Calculated properties

MgO₆V₂Zn (Amm2, no. 38) (↑↑↓ spin order) was studied in HSE06, where its net moment equals 0.07 μB per atom.
Within r2SCAN, EuCa6 (R-3) is found to have a net moment of 1.15 μB per atom.
Within v2-sregTM, RuAlO3 (R-3) is found to have a net moment of 0.20 μB per atom.
Within r2SCAN, CoNiIn6 (P4/mmm) is found to have a net moment of 0.14 μB per atom.
AlCrGa₂Rh₄ (P4/mmm, no. 123) was studied in r2SCAN, where its net moment equals 0.00 μB per atom.
O₆RuSrTe (P312, no. 149) (-0.75% isotropic strain within the (0001) plane) was studied in LDA, where its net moment equals 0.22 μB per atom.
Within PBEsol, Ag₂Mn₂Se₆Ti (P-31m, no. 162) is found to have a net moment of 0.68 μB per atom.
Within r2SCAN, MnFeGe (Pmmn) (+0.8% biaxial strain in the (001) plane) is found to have a net moment of 1.85 μB per atom.
MoReSe₄ (P-6m2, no. 187) was studied in mBEEF, where its net moment equals 0.11 μB per atom.
Within HISS, TiMoCu4Ag2 (P-4m2) is found to have a net moment of 0.77 μB per atom.
Within PBEsol, VSi4C4Sn (Cm) (on the lattice of PbSi4C4Sn) is found to have a net moment of 0.10 μB per atom.
Within TASK, CoFCl (P21/m) (spins up-up-down-down) is found to have a net moment of 0.00 μB per atom.
Cu2InNiF8 (Cmmm) was studied in rev-vdW-DF2 (remark: doubtful: the cells may be in different spin or electronic states, so their differences needn't come from the stated change), where its net moment equals 0.25 μB per atom.
Within PBEsol, Al₈Eu₂Ge₃Rh₂Si (I4mm, no. 107) (P = 8 GPa) is found to have a net moment of 0.85 μB per atom.
Within r2SCAN, CoCr₅ (Cmmm, no. 65) (constrained to the V₅Co lattice) (remark: doubtful) is found to have a net moment of 0.51 μB per atom.
MnCuCo4Sn2 (P4/mmm) (+1.5% biaxial strain in the (001) plane) was studied in HSE06 (remark: doubtful: it relaxed to a cell whose proportions differ from the given one's by over 8%), where its net moment equals 1.37 μB per atom.
Within PBEsol, CsCl-type AlFe is found to have a net moment of 0.34 μB per atom.
Within WC, CrInO₂ (C2/m, no. 12) (+1.5% isotropic strain within the (010) plane) is found to have a net moment of 0.00 μB per atom.
O (P4₂/mnm, no. 136) was studied in r2SCAN+D3(BJ)+SOC, where its net moment equals 1.00 μB per atom.
Within r2SCAN, BiCu₂MnSe₄ (I-42m, no. 121) (constrained to the Cu₂InMnSe₄ lattice) is found to have a net moment of 0.50 μB per atom.
Within HISS, Dy2CuGa (P4/mmm) (-0.75% uniaxial strain along [001]) (remark: not the ground state) is found to have a net moment of 2.59 μB per atom.
Within HSE12s, B2 CoFe (uniaxial strain ∥ [001]: -0.8%) is found to have a net moment of 2.50 μB per atom. As measured, unstrained CoFe (ordered CsCl type, Pm-3m) has a saturation moment per atom of 2.5 μB (298 K, atomically ordered, approximate value).
Within PBEsol, AuMnO₂ (R-3m, no. 166) (constrained to the AuCoO₂ lattice) is found to have a net moment of 0.52 μB per atom.
Bi₂GdNi (P4/nmm, no. 129) was studied in PBEsol, where its net moment equals 1.75 μB per atom.